First-principles data

With HSE06, we obtain for Li5SbO5 (C2/m) a calculated electronic band gap of 4.96 eV.
With r2SCAN+rVV10, we obtain for rhombohedral NbBa3NaS6 (R-3c) a calculated electronic band gap of 1.28 eV.